First-principles data

gas-phase ion-pair formation e⁻ + Fe(CO)3(CNMe) → Fe(CO)3⁺ + CNMe⁻ (as loosely held pieces) + e⁻, CNMe: methyl isocyanide
functional: PBE0-D3(BJ)//ωB97X-D3(BJ)
remark: not checked against measurements; a ground state's spin is unsure
thermochemical threshold energy at 0 K: 9.01 eV

gas-phase dissociative ionization e⁻ + ScH(OMe)2 → Sc(OMe)2⁺ + H + 2 e⁻
functional: r²SCAN-D4//ωB97X-D3(BJ)
remark: not checked against measurements
thermochemical threshold energy at 0 K: 8.55 eV

dissociative ionization of gaseous SnH<sub>2</sub> into SnH + H⁺ + 2 e⁻ by electron impact
functional: PBE0-D3(BJ)//ωB97X-D3(BJ)
remark: not checked against measurements
thermochemical threshold energy at 0 K: 16.13 eV

the gas-phase dissociative ionization e⁻ + InBr3(PMe3) → InBr2(PMe3)⁺ + Br + 2 e⁻
functional: B2GP-PLYP-D3(BJ)//ωB97X-D3(BJ)
remark: not checked against measurements
thermochemical threshold energy at 0 K: 9.72 eV

fragmentation of gaseous Ti(SiCl<sub>3</sub>)Cl<sub>3</sub> into TiCl<sub>3</sub> and SiCl<sub>3</sub>⁻ upon electron capture
functional: r²SCAN-D4//ωB97X-D3(BJ)
remark: not checked against measurements
thermochemical threshold energy at 0 K: -0.90 eV

EI fragmentation Hf(NH<sub>2</sub>)<sub>4</sub> + e⁻ → [NH<sub>2</sub>]⁺ + Hf(NH<sub>2</sub>)<sub>3</sub> + 2e⁻ (gas phase)
functional: B2GP-PLYP-D3(BJ)//ωB97X-D3(BJ)
remark: not checked against measurements
thermochemical threshold energy at 0 K: 15.67 eV

gas-phase dissociative ionization e⁻ + InMe(NMe3) → InMe⁺ + NMe3 + 2 e⁻
functional: B2GP-PLYP-D3(BJ)//ωB97X-D3(BJ)
remark: not checked against measurements
thermochemical threshold energy at 0 K: 7.84 eV

the gas-phase dissociative electron attachment e⁻ + B(SH) → B + SH⁻
functional: CCSD(T)//ωB97X-D3(BJ)
remark: not checked against measurements
thermochemical threshold energy at 0 K: 1.82 eV

electron-induced dipolar dissociation of gaseous CHCl into Cl⁻ and CH⁺
functional: B2GP-PLYP-D3(BJ)//ωB97X-D3(BJ)
remark: not checked against measurements; a ground state's spin is unsure
thermochemical threshold energy at 0 K: 11.19 eV

gas-phase dissociative electron attachment e⁻ + SiH2MeCl → SiH2Cl + CH3⁻
functional: ωB97M-V//ωB97X-D3(BJ)
remark: not checked against measurements
thermochemical threshold energy at 0 K: 3.89 eV

gas-phase dissociative ionization e⁻ + (SiH2O)3 → H5O3Si3⁺ (SMILES O1[SiH]O[SiH2]O[SiH2]1) + H + 2 e⁻, parent molecule: cyclotrisiloxane
functional: ωB97M-V//ωB97X-D3(BJ)
remark: not checked against measurements
thermochemical threshold energy at 0 K: 10.66 eV

e + Al(SiH<sub>3</sub>)Cl → Cl + Al(SiH<sub>3</sub>)+ + 2e (dissociative ionization, gas phase)
functional: CCSD(T)//ωB97X-D3(BJ)
remark: not checked against measurements
thermochemical threshold energy at 0 K: 11.18 eV

gas-phase dissociative electron attachment e⁻ + ZnMe(CH2Ph) → ZnMe + CH2Ph⁻
functional: ωB97M-V//ωB97X-D3(BJ)
remark: not checked against measurements
thermochemical threshold energy at 0 K: 1.76 eV

electron-induced dipolar dissociation of gaseous BH<sub>3</sub>(OH<sub>2</sub>) into H⁻ and BH<sub>2</sub>(OH<sub>2</sub>)⁺
functional: PBE0-D3(BJ)//ωB97X-D3(BJ)
remark: not checked against measurements
thermochemical threshold energy at 0 K: 9.34 eV

gas-phase dissociative electron attachment e⁻ + SiMe3(dmae) → SiMe3⁻ + dmae, dmae: 2-dimethylaminoethoxo
functional: r²SCAN-D4//ωB97X-D3(BJ)
remark: not checked against measurements
thermochemical threshold energy at 0 K: 3.81 eV

dissociative ionization of gaseous TiCl<sub>4</sub>(PH<sub>3</sub>) into TiCl<sub>3</sub>(PH<sub>3</sub>) + Cl⁺ + 2 e⁻ by electron impact
functional: r²SCAN-D4//ωB97X-D3(BJ)
remark: not checked against measurements
thermochemical threshold energy at 0 K: 16.68 eV

dissociative ionization of gaseous IrF<sub>3</sub>Cl into IrF<sub>3</sub> + Cl⁺ + 2 e⁻ by electron impact
functional: ωB97M-V//ωB97X-D3(BJ)
remark: not checked against measurements
thermochemical threshold energy at 0 K: 15.76 eV

dissociative electron attachment to gas-phase SiH<sub>2</sub>(CF<sub>3</sub>) yielding SiH(CF<sub>3</sub>)⁻ + H
functional: CCSD(T)//ωB97X-D3(BJ)
remark: not checked against measurements
thermochemical threshold energy at 0 K: 1.06 eV

the gas-phase dissociative ionization e⁻ + Mo(NtBu)2Me2 → Mo(NtBu)2Me + CH3⁺ + 2 e⁻
functional: r²SCAN-D4//ωB97X-D3(BJ)
remark: not checked against measurements
thermochemical threshold energy at 0 K: 12.98 eV

electron-induced dipolar dissociation of gaseous SiCl<sub>2</sub>(OH)<sub>2</sub> into SiCl<sub>2</sub>(OH)⁺ and OH⁻
functional: CCSD(T)//ωB97X-D3(BJ)
remark: not checked against measurements
thermochemical threshold energy at 0 K: 11.41 eV

dissociative electron ionization of gaseous Mn(allyl) to Mn⁺, an allyl radical and 2 electrons
functional: r²SCAN-D4//ωB97X-D3(BJ)
remark: not checked against measurements
thermochemical threshold energy at 0 K: 8.50 eV

dissociative electron attachment to gas-phase GeHBr<sub>3</sub> yielding H⁻ and GeBr<sub>3</sub>
functional: CCSD(T)//ωB97X-D3(BJ)
remark: not checked against measurements
thermochemical threshold energy at 0 K: 2.51 eV

gas-phase dissociative electron attachment e⁻ + GeMe3(tBu) → GeMe3 + tBu⁻
functional: B2GP-PLYP-D3(BJ)//ωB97X-D3(BJ)
remark: not checked against measurements
thermochemical threshold energy at 0 K: 3.25 eV

gas-phase dissociative ionization e⁻ + SiCpCl2 → SiCpCl + Cl⁺ + 2 e⁻
functional: PBE0-D3(BJ)//ωB97X-D3(BJ)
remark: not checked against measurements
thermochemical threshold energy at 0 K: 15.59 eV

dissociative electron attachment to gas-phase SbH<sub>2</sub>Cl yielding SbHCl⁻ + H
functional: PBE0-D3(BJ)//ωB97X-D3(BJ)
remark: not checked against measurements
thermochemical threshold energy at 0 K: 1.02 eV

the gas-phase dissociative electron attachment e⁻ + Cu(NEt2) → Cu + NEt2⁻
functional: r²SCAN-D4//ωB97X-D3(BJ)
remark: not checked against measurements
thermochemical threshold energy at 0 K: 1.40 eV

gas-phase dissociative ionization e⁻ + NbMe4 → NbMe3⁺ + CH3 + 2 e⁻
functional: r²SCAN-D4//ωB97X-D3(BJ)
remark: not checked against measurements
thermochemical threshold energy at 0 K: 9.00 eV

the gas-phase dissociative electron attachment e⁻ + SOF → SO⁻ + F
functional: PBE0-D3(BJ)//ωB97X-D3(BJ)
remark: not checked against measurements
thermochemical threshold energy at 0 K: 2.56 eV

the gas-phase dissociative ionization e⁻ + TaF5(NH3) → TaF4(NH3)⁺ + F + 2 e⁻
functional: r²SCAN-D4//ωB97X-D3(BJ)
remark: not checked against measurements
thermochemical threshold energy at 0 K: 12.75 eV

electron-induced dipolar dissociation of gaseous TaCl<sub>4</sub>(NH<sub>2</sub>) into TaCl<sub>4</sub>⁺ and NH<sub>2</sub>⁻
functional: PBE0-D3(BJ)//ωB97X-D3(BJ)
remark: not checked against measurements
thermochemical threshold energy at 0 K: 10.17 eV

EI fragmentation TaF<sub>4</sub>(NCO) + e⁻ → [NCO]⁺ + TaF<sub>4</sub> + 2e⁻ (gas phase)
functional: ωB97M-V//ωB97X-D3(BJ)
remark: not checked against measurements
thermochemical threshold energy at 0 K: 16.22 eV

H⁻ + O<sub>2</sub>CH⁺ (rearranged) ion-pair channel of gas-phase HCOOH under electron impact, parent molecule: formic acid
functional: ωB97M-V//ωB97X-D3(BJ)
remark: not checked against measurements
thermochemical threshold energy at 0 K: 11.44 eV